According to PET-OMat-S (machine-learned potential), Pt5PdAg2 in Fmmm has a cell volume per atom of 16.0 Å^3/atom.
At the AM05 level, a (001)-oriented CaZnSn surface in Pnma (4.0 Å film) shows an IP of 2.35 eV.
At the r²SCAN level, Pb3ZnSTe3 in Amm2 shows a cell volume per atom of 32.5 Å^3/atom.
According to HSE06, the point defect Ag_V in GdVO4 in I4_1/amd (1 in 6) has a computed ε(lowest unoccupied) − ε(highest occupied) of 1.485 eV, a total spin moment per cell of 44 μB and a maximum local spin moment of 6.952 μB.
According to mBJ, V substituting for W in WPbO4 in P213 (1 in 4) has a total spin moment per cell of 1 μB and a maximum local spin moment of 0.501 μB.
At the HSE12s level, the (100) surface of Zr3Cr2N5 in C2/m (4.4 Å film) shows a net spin moment of 0.69 μB/atom.
According to r2SCAN+rVV10, a (10-10)-oriented Sc2Ni3Si surface in P6_3/mmc (8.6 Å film) has an electronic DOS in a window of about ±0.2 eV centered on the Fermi energy of 0.738 states/eV per atom.
According to MACE-MPA-0 (machine-learned potential), LaPd5Ag2 in I4/mmm has a cell volume per atom of 18.0 Å^3/atom.
According to HSE06, ZrTi3V2Si6 in Pm has an electronic DOS in a window of about ±0.4 eV centered on the Fermi energy of 0.475 states/eV per atom.
According to r²SCAN, a (001)-oriented Sc2ZnN surface in Cmcm (13.3 Å film) has a surface energy σ of 1.48 J m-2.
According to r2SCAN+SOC, a (11-20)-oriented BaPd2Ga surface in R-3m (6.6 Å film) has a work function φ of 3.16 eV.
At the PBEsol level, the neutral point defect La_Zn (site 2 of 3) in MgLa2Pt3Zn4 in P-4m2 (30-atom cell) shows an electronic DOS in a window of about ±0.4 eV centered on the Fermi energy of 0.543 states/eV per atom.
According to PBEsol, BaCa2Mg in P4mm has a computed electronic band gap of 0.00 eV.
According to PBEsol, Ba2Ga2Al2Se7S in Cm has a Voigt–Reuss–Hill shear modulus of 16.88 GPa, a Young's modulus (Voigt–Reuss–Hill average) of 42.85 GPa, a Γ-point frequency of the computational cell's topmost phonon branch of 425.4 1/cm, a ΔH_mix relative to BaGaAlS4 (P4/nbm) and BaGaAlSe4 (P4/nbm) of 2.189 meV per atom, a ν_H of 0.269 and a speed of sound (longitudinal, polycrystalline) of 3.438 km s⁻¹.
At the r²SCAN level, LiBa4B3N6 in Im-3m shows a hole conductivity effective mass (directional harmonic mean) of 0.889 m₀.
According to PBEsol, the point defect Ti_Nb in Nb2MoNi in P4/mmm (1 in 16) (remark: doubtful: the result may have an error that comes from the set-up or the analysis) has a substitution energy E_sub of -0.57 eV.
According to HSE06, HfScZnAl3 in R3m (remark: doubtful: it includes the strain energy of another functional's geometry) has a ΔH_mix relative to Sc2ZnAl3 (R-3m) and Hf2ZnAl3 (R-3m) of 24.19 meV per atom.
At the PBEsol level, Pt3Ni in Pmmm shows a lattice parameter along the a axis of 2.723 Å, a cell parameter along the b axis of 3.769 Å and a unit cell dimension c of 5.464 Å.
According to HSE06, Ga8As7Sb in Pm has a computed maximum gap around the Fermi energy of 0.912 eV and a computed ε(lowest unoccupied) − ε(highest occupied) of 0.912 eV.
According to HSE06, the (0001) surface of RhZn2Ga in P63/mmc (15.8 Å film) has a work function φ of 4.11 eV.
At the HSE06 level, the point defect Cu_Ni (site 1 of 3) in Ni5AuAgIn5 in Cm (1 in 15) shows an electronic DOS in a window of about ±0.4 eV centered on the Fermi energy of 0.341 states/eV per atom.
According to PBEsol, InBiSe2 in Cm has a bulk modulus K of 35 GPa.
According to r²SCAN, Co substituting for Pd (next to 4 Pd, 3 Zn and 4 Zr) in Zr2Pd4ZnAl in P-3m1 (1 in 16) has a substitution energy E_sub of 1.24 eV.
According to EAM (force field), a (110)-oriented Ti4TaAl5 surface in P2/m (10.3 Å film) has a surface energy σ of 1.25 J m-2.
At the HSE06 level, a (11-20)-oriented LaFe2Si surface in R3m (3.9 Å film) shows a net spin moment of 1.26 μB/atom.
According to HSE06, a neutral Mg-on-Zn antisite in MgCd2ZnSe4 in P-42m (32-atom cell, from the pure elements) has a formation energy of -1.14 eV.
At the r²SCAN level, a (100)-oriented Mg2SSe surface in Pmmn (5.6 Å film) shows an EA of 3.86 eV.
At the r²SCAN level, Ti3Co4Cu in R-3m shows a lattice parameter along the a axis of 4.092 Å and a unit cell dimension c of 20.12 Å.
According to PBEsol, TaNb2Al9 in C2/m has an electronic DOS in a window of about ±0.4 eV centered on the Fermi energy of 0.177 states/eV per atom.
According to PBEsol, the point defect Mn_Pd (4-fold site) in Pd6Ge2S in P-62m (8.33% Mn) has an electronic DOS in a window of about ±0.4 eV centered on the Fermi energy of 0.405 states/eV per atom, a spin polarisation near the Fermi level of -11.29 %, a total spin moment per cell of 1.482 μB and a maximum local spin moment of 1.940 μB.
At the PBEsol level, Co2Zn2Ga in P4/mbm shows an electronic DOS in a window of about ±0.2 eV centered on the Fermi energy of 0.437 states/eV per atom, a Voigt–Reuss–Hill shear modulus of 61.86 GPa, a Young's modulus (Voigt–Reuss–Hill average) of 163.0 GPa, an elastic stiffness coefficient c11 of 233.3 GPa, an elastic stiffness coefficient c12 of 148.0 GPa and an elastic stiffness coefficient c13 of 105.1 GPa.
According to WC, the neutral point defect Ti_Ru in Ti2RuZn in P4/mmm (32-atom cell) has an electronic DOS in a window of about ±0.4 eV centered on the Fermi energy of 0.732 states/eV per atom.